First-principles data

Q: What does r²SCAN give for interstitial Zn at the Al core of the 30° Shockley partial in AlP (space group F-43m) (Burgers vector 1/6⟨112⟩, line along ⟨110⟩, glide plane (111), core structure: glide set, with its core atoms paired along the line, one defect per 15.5 Å of line) (remark: this method missed its lab check in Si)?
A: The binding energy to the dislocation (positive if they attract, charge 0) is 1.16 eV.

Task: estimate the harmonic transition-state theory on RPBE//rev-vdW-DF2 result for the reaction AlI3* → AlI2* + I* on Al-terminated γ-TiAl(110) precovered with 17.5 F per nm² (1.37 nm² cell) (remark: the surface itself rearranges; the layer rearranges into a higher form than its reference, and a lower one may exist; it may split as it lands; the layer has a lower arrangement that the search missed; the layer rearranges into a lower form than its reference; the search may have missed a lower arrangement of the layer; may include a further rebuilding of the surface; the path may rise further; only an estimate, as no saddle converged; may be too fast, as any rise to the separated fragments isn't counted).
Answer: log10 of the forward rate constant in s⁻¹ (200 °C) 5.3, log10 of the forward rate constant in s⁻¹ (300 °C) 6.5 and log10 of the forward rate constant in s⁻¹ (400 °C) 7.3

Task: estimate the PBEsol result for interstitial Ti in cubic BAs (space group F-43m) (in the lowest form on its migration path) (remark: not checked against measurements).
Answer: relaxation volume (charge +1, Fermi level at the valence band top) 16.3 Å³ and relaxation volume (charge +1, Fermi level at the conduction band bottom) 15.1 Å³

Q: What does B3LYP-D4/C-PCM give for the fourth transition state in the aqueous cleavage of the Si-N bond of Si(NH2)2(OH)-NHSiH3 (a cluster model of silicon nitride) by acid hydrolysis with H3O⁺ (2 further explicit waters, etchant at 1 mol/L, associative path; at this point: 2 H transfers)?
A: The Si-N distance (bond to the leaving group) is 1.877 Å and the magnitude of the imaginary frequency is 1074 cm-1.